Crystal; Space group; Method; Result
Li2AgBi; F-43m; r2SCAN; "mean Bader basin volume (Li) 4.1 Å³; mean Bader basin volume (Ag) 27.6 Å³; mean Bader basin volume (Bi) 42.5 Å³"
FeRh4IrPt2; P2/m; r2SCAN; "mean Bader basin volume (Fe) 9.7 Å³; mean Bader basin volume (Rh) 14.0 Å³; mean Bader basin volume (Ir) 15.9 Å³; mean Bader basin volume (Pt) 15.5 Å³"
Ir2Te3; R-3c; r2SCAN; "mean Bader basin volume (Ir) 20.7 Å³; mean Bader basin volume (Te) 25.1 Å³"
Nb4Mn5Al; P4/mmm; r2SCAN; "mean Bader basin volume (Nb) 14.8 Å³; mean Bader basin volume (Mn) 14.7 Å³; mean Bader basin volume (Al) 13.3 Å³"
Na3Ga(PO4)2; P-1; r2SCAN; "mean Bader basin volume (Na) 8.8 Å³; mean Bader basin volume (Ga) 7.7 Å³; mean Bader basin volume (P) 2.8 Å³; mean Bader basin volume (O) 16.2 Å³"
Zr2Fe3Al; P63/mmc; r2SCAN; "mean Bader basin volume (Zr) 14.9 Å³; mean Bader basin volume (Fe) 16.6 Å³; mean Bader basin volume (Al) 12.0 Å³"
Ba2MnO4; Pnma; r2SCAN+U; "mean Bader basin volume (Ba) 23.4 Å³; mean Bader basin volume (Mn) 8.5 Å³; mean Bader basin volume (O) 15.3 Å³"
Sr4Nb2O9; P63/m; r2SCAN; "mean Bader basin volume (Sr) 17.5 Å³; mean Bader basin volume (Nb) 9.3 Å³; mean Bader basin volume (O) 16.3 Å³"